Compound & Case & Theory & Remark & log10[k(400 °C)/s⁻¹] for the adsorbed precursor state reacting \\
\hline
amorphous SiO2 with 4.1 OH per nm² & reaction O-[C3H9Si]* + MoO2Cl2 → O-MoOCl2(O[C3H9Si])* at a full inhibitor layer of hexamethyldisilazane (bound by SiMe3(NHSiMe3) + H* → SiC3H9* + SiC3H11N; 2.8 per nm²), 1.45 nm² cell, gas at 10 Pa & transition-state theory on rev-vdW-DF2//r2SCAN+rVV10 & not checked against measurements; one patch of a glass that a learned potential made; the slab has a lower form; with estimated vibrations & 0.7 \\